Task: estimate the PBEsol result for Ti₈Si₅Ge₃ (space group Pm).
Answer: E_form -0.62 eV atom⁻¹

Task: estimate the vdW-DF-cx result for Sr2SnTiO6 (space group P4/mmm).
Answer: calculated band gap 1.94 eV